Computed values

HSE run on Ga₂Al₄Sb₅P in P3m1 finished: calculated bandgap = 0.63 eV
HISS+SOC run on ZrMo2Se4Te2 in Cm, +1.5% biaxial strain in the (010) plane finished: calculated bandgap = 0.00 eV
RS-DDH run on SeOH₂ in Pca2₁ finished: calculated bandgap = 3.93 eV
r2SCAN+rVV10 run on Mo5Ru in C2/m finished: calculated bandgap = 0.00 eV